Formula & Space group & System & Theory & Largest lasting moment of a d shell in the paramagnet [μB] & Largest instantaneous moment of a d shell [μB] \\
\hline
L12 TiAl3 & - & - & PBEsol+DMFT & 0.189 & 1.656 \\
Mg4RhAu2Ag & R-3m & Cd substituting for Mg (next to 3 Ag, 4 Au, 6 Mg and 1 Rh), 1 in 16 & PBEsol+DMFT & 0.054 & 0.941 \\